DFT results

Task: estimate the r2SCAN+rVV10 result for Y6CuAg2 (P-62m, no. 189).
Answer: volume 26.4 Å³/atom

Task: estimate the r2SCAN result for Zr2Zn2Al (Cmmm, no. 65).
Answer: formation energy -0.43 eV/atom

Q: What does r2SCAN+rVV10 give for RbTaCl6 (R-3)?
A: The magnetic moment is 0.00 μB/atom.

Task: estimate the r2SCAN result for CaY2NS2 (P-3m1, no. 164).
Answer: density 4.28 g/cm³, energy above competing phases 46 meV/atom, cohesive energy 5.69 eV/atom and states at Fermi level 0.22 per eV per atom

Q: What does r2SCAN+rVV10 give for PbW17Se36 (P-6m2, no. 187) (remark: the magnetic order is undecided)?
A: The largest atomic moment is 0.18 μB, the magnetisation is 0.02 T and the lead of parallel spins over the best other order is 0.0 meV per magnetic atom.

Q: What does r2SCAN give for the (110) surface plane of Y2O2(CO3) (Cmcm, no. 63)?
A: The ionization potential is 6.71 eV.

Task: estimate the r2SCAN result for the (10-14) surface plane of Y2Co7 (R-3m, no. 166).
Answer: surface energy 1.87 J/m2

Q: What does G₀W₀@r2SCAN, before the exciton give for orthorhombic Y2TiO5 (Pnma, no. 62)?
A: The computed band gap by G0W0, before the exciton is 5.80 eV.

Q: What does r2SCAN give for the (001) surface plane of Zr2NbGe2 (P4/mbm, no. 127) (slab: large)?
A: The adsorption energy of OH by r2SCAN is -2.93 eV.

Q: What does r2SCAN give for TiRh36Sn23 (R3, no. 146)?
A: The volume is 17.7 Å³/atom.

Q: What does r2SCAN give for the (100) surface of Ca2Pd6Sb (Fm-3m)?
A: The work function is 3.28 eV.

Q: What does r2SCAN give for Ni at infinite dilution in Al2Ti5N3 (R-3m, no. 166)?
A: The heat of solution of Ni is 0.45 eV, the heat of solution of Ni at saturation is 1.40 eV and the change of volume by one atom of Ni is -2.3 Å³.

Q: What does r2SCAN give for the (001) surface plane of ZrNbGe (I4/mmm, no. 139)?
A: The surface energy is 1.79 J/m2.

Task: estimate the G₀W₀@r2SCAN result for arsenopyrite-type IrN2.
Answer: computed band gap by G0W0 0.95 eV

Task: estimate the PBEsol result for the (01-18) surface of Zr4CN3 (R-3m).
Answer: work function 2.62 eV

Task: estimate the BEEF-vdW, on RPBE's structures result for the (010) surface plane of MnGaB (Cmmm, no. 65).
Answer: adsorption energy of O by BEEF-vdW 0.39 eV, adsorption energy of N by BEEF-vdW 0.77 eV and adsorption energy of N less that of O by BEEF-vdW 0.38 eV